First-principles data

palladium at the coincidence-lattice interface between Cu(111) and the Al-terminated (0001) face of wurtzite-structure AlN, area per solute 0.72 nm², supercell with 13:9 surface cells, rotation angle 13.9°, in-plane strains in AlN of -2.2% and -2.2% / RPBE (remark: the same calculation in r2SCAN missed its lab check; an idealized interface, with no sites tried inside the AlN; the conductor would break within itself first) / solute-induced change in the work of separation per solute atom in the Rice-Wang model, solute on the Cu side after fracture (negative = embrittling) 0.24 eV
Si-site W at the Σ11 symmetric tilt grain boundary with (113) boundary plane and [1-10] tilt axis in fluorite NiSi2, A = 0.72 nm² per solute / r²SCAN (remark: not checked against measurements; the cut leaves faces that lie above the crystal's plain ones) / free-surface minus interface segregation energy per solute atom (Rice-Wang, negative = embrittling), with the solute at its as-cleaved surface site 2.41 eV / change in ideal work of separation per area, solute remaining where cleavage leaves it 0.54 J m-2 / free-surface segregation energy from its most stable form, off the lattice sites beside an empty Si site, in bulk NiSi2 (negative if bound) (solute left where the cleavage finds it) 1.65 eV
Ge at the coincidence boundary between Mo (110) and Ru (0001), one solute per 1.05 nm² of interface, lattice-matched at 15:16 surface cells with a 24.7° twist, mismatch strain of 3% and 0.9% taken up by Ru / PBEsol (remark: the same calculation in r2SCAN missed its lab check; an idealized interface, with no sites tried inside the Ru) / solute-induced change in the work of separation per solute atom in the Rice-Wang model, solute on the Mo side after fracture (negative = embrittling) -1.01 eV
Mo at the coincidence interface of Rh(111) with N-terminated TiN(111), one solute atom per 1.00 nm², matched at 16:13 surface cells, rotated by 13.9°, TiN strained by -0.4% and -0.4% / r²SCAN (remark: this method missed its lab check; an idealized interface, with no sites tried inside the TiN; the host has moments that may be an artifact) / solute-induced change in the work of separation per solute atom in the Rice-Wang model, solute on the Rh side after fracture (negative = embrittling) 0.17 eV / change in work of separation per area for cleavage that leaves the solute on rhodium 0.03 J m-2
Ni substituting for Al at the (211) twin boundary in θ-CuAl2, one solute atom per 0.74 nm² / r²SCAN (remark: not checked against measurements) / Rice-Wang change in work of separation per solute atom, solute at its most stable site on either fracture surface (negative if embrittling) 0.00 eV / ΔW_sep (solute at its lowest-energy fracture-surface site) 0.00 J m-2 / energy to transfer the solute from a substitutional site in bulk CuAl2 to its most stable site on either fracture surface -0.76 eV
zirconium atom replacing aluminum at the Σ3 [1-10](111) symmetric tilt grain boundary in RhAl of CsCl type, A = 0.61 nm² per solute / PBEsol (remark: not checked against measurements; the fracture surfaces are metastable) / Rice-Wang change in work of separation per solute atom, solute at its most stable site on either fracture surface (negative if embrittling) -0.65 eV
Ca at the symmetric Σ7 [-111] tilt grain boundary on the (321) plane in bcc Mo, A = 0.93 nm² per solute / PBEsol (remark: only its sign in r2SCAN was checked against measurements) / free-surface minus interface segregation energy per solute atom (Rice-Wang, negative = embrittling), with the solute at its as-cleaved surface site -1.58 eV
As segregated at the Σ5 (310)[001] symmetric tilt grain boundary in fcc Cu, A = 0.81 nm² per solute / PBEsol (remark: only its sign in r2SCAN was checked against measurements) / Rice-Wang change in work of separation per solute atom, solute at its most stable site on either fracture surface (negative if embrittling) -1.09 eV
Sn at the (10-13)[1-210] symmetric tilt grain boundary of hcp Ru, A = 0.67 nm² per solute / PBEsol (remark: only its sign in r2SCAN was checked against measurements) / free-surface minus interface segregation energy per solute atom (Rice-Wang, negative = embrittling), with the solute at its as-cleaved surface site -2.09 eV
Ti replacing Al at the Σ7 (321) symmetric tilt boundary about [-111] in CsCl-type NiAl, A = 0.92 nm² per solute / r²SCAN (remark: not checked against measurements) / free-surface minus interface segregation energy per solute atom (Rice-Wang, negative = embrittling), with the solute at its as-cleaved surface site 0.30 eV / change in ideal work of separation per area, solute remaining where cleavage leaves it 0.05 J m-2 / surface segregation energy from a substitutional site in bulk NiAl, solute left at its as-cleaved site (negative if bound) -0.05 eV
interstitial N at the Σ3 (111)[1-10] symmetric tilt grain boundary in CsCl-type RuAl, one solute atom per 0.62 nm² / PBEsol (remark: not checked against measurements; the fracture surfaces are metastable) / free-surface minus interface segregation energy per solute atom (Rice-Wang, negative = embrittling), with the solute at its as-cleaved surface site -2.13 eV
Al at the coincidence interface of Rh(111) with two sheets of graphene, one solute atom per 0.81 nm², matched at 13:16 surface cells, rotated by 13.9°, graphene strained by -1.6% and -1.6% / r2SCAN+rVV10 (remark: the same calculation in r2SCAN missed its lab check; an idealized interface, with no sites tried inside the graphene; the host has moments that may be an artifact) / Rice-Wang work-of-separation change ΔW_sep per segregated atom ending up on the exposed graphene (positive if strengthening) 5.05 eV / solute-induced change in the work of separation per unit area (solute on the graphene fracture surface) 1.00 J m-2
Ti substituting for Cu at the coincidence interface of Al-terminated θ-CuAl2(001) with Ti(0001), one solute atom per 1.08 nm², matched at 3:15 surface cells, rotated by 15°, Ti strained by 0.1% and -3.6% / PBEsol (remark: the same calculation in r2SCAN missed its lab check; an idealized interface, with no sites tried inside the Ti; the partner has distorted; the interface was relaxed in a higher electronic state; may depend strongly on the coverage; the conductor would break within itself first; the fracture surfaces are metastable) / free-surface minus interface segregation energy per solute atom (Rice-Wang, negative = embrittling), with the solute on the CuAl2 fracture surface 0.91 eV
magnesium impurity at the CSL Σ9 (114)[1-10] symmetric tilt boundary in fcc iridium, A = 1.25 nm² per solute / PBEsol (remark: only its sign in r2SCAN was checked against measurements; the parted cell's thin grains changed as it relaxed) / free-surface minus interface segregation energy per solute atom (Rice-Wang, negative = embrittling), with the solute at its as-cleaved surface site -0.01 eV
Ti substituting for Mo at the coincidence interface of tetragonal MoSi2(110) with Ti-terminated TiN(111), area per solute 0.71 nm², supercell with 4:9 surface cells, rotation angle 0.1°, in-plane strains in TiN of 0.9% and 0.6% / RPBE (remark: the same calculation in r2SCAN missed its lab check; an idealized interface, with no sites tried inside the TiN; the conductor would break within itself first) / free-surface minus interface segregation energy per solute atom (Rice-Wang, negative = embrittling), with the solute on the MoSi2 fracture surface -0.64 eV
Hf at the Σ3 (112)[1-10] symmetric tilt grain boundary in fcc Rh, one solute atom per 0.71 nm² / PBEsol (remark: only its sign in r2SCAN was checked against measurements) / Rice-Wang change in work of separation per solute atom, solute at its most stable site on either fracture surface (negative if embrittling) -0.13 eV
Si substituting for Ru at the coincidence interface of RuAl(110) with Si-terminated 3C-SiC(111), area per solute 1.64 nm², supercell with 13:20 surface cells, rotation angle 16.1°, in-plane strains in SiC of 0.8% and -1.3% / PBEsol (remark: the same calculation in r2SCAN missed its lab check; an idealized interface, with no sites tried inside the SiC; includes a transfer of charge that parted faces wouldn't have) / free-surface minus interface segregation energy per solute atom (Rice-Wang, negative = embrittling), with the solute on the SiC fracture surface -0.57 eV